{"compound": "AlNi", "space_group": "Pm-3m", "system": "Ge diffusion via vacancies, on Ni's site, paired with a vacancy of Ni", "method": "optB86b-vdW on r²SCAN geometries", "remark": "the same calculation in r2SCAN missed its lab check; an upper bound", "activation energy of diffusion at a fixed vacancy concentration [eV]": 2.41}
{"compound": "AlTi₂C", "space_group": "P6₃/mmc", "system": "Ru diffusion via vacancies, on Al's site, paired with a vacancy of Al", "method": "optB86b-vdW on r²SCAN geometries", "remark": "the same calculation in r2SCAN missed its lab check; a lower path may be missing", "activation energy of diffusion at a fixed vacancy concentration [eV]": 0.56}